formula; symmetry; system; method; remark; lowest principal value of the saddle's elastic dipole less the ground state's orientation average (positive if it expands the crystal) [eV]; middle principal value of the saddle's elastic dipole less the ground state's orientation average (positive if it expands the crystal) [eV]; highest principal value of the saddle's elastic dipole less the ground state's orientation average (positive if it expands the crystal) [eV]
monoclinic HfO2; P21/c; Zr migration by the interstitial mechanism, path: the lowest for long-range travel along one line, charge +2; HSE; "a rival form or path lies close; not checked against measurements"; 9.7; 14.1; 17.0
orthorhombic NiSi; Pnma, no. 62; N(i) diffusion, path: the lowest for long-range travel along one line; GGA-PBEsol; "a rival form or path lies close; not checked against measurements"; -6.5; 0.6; 11.0
Ge-I; -; Sn(i) diffusion, path: the lowest for long-range travel, charge +2; r²SCAN; "a rival form or path lies close; this method missed its lab check"; -2.1; -2.1; 4.5
4H-SiC; -; Na(i) diffusion, path: the lowest for long-range travel within one plane, charge +1; GGA-PBEsol; not checked against measurements; -4.7; -2.2; 20.5
rutile GeO2; P42/mnm; Mg migration by the interstitial mechanism, path: the lowest for long-range travel along one line, charge +2; GGA-PBEsol; not checked against measurements; 0.2; 2.2; 2.2
wurtzite GaN; P63mc, no. 186; Na(i) diffusion, path: the lowest for long-range travel along one line, charge +1; r²SCAN; not checked against measurements; -2.0; 9.8; 9.8
theta-Al2O3; -; Ga(i) diffusion, path: the lowest for long-range travel along one line, charge +1; GGA-PBEsol; "a rival form or path lies close; not checked against measurements"; -11.0; -0.4; 6.2
zircon-type HfSiO4; -; La(i) diffusion, path: the lowest for long-range travel along one line, charge +3; HSE; not checked against measurements; -28.1; 12.2; 22.8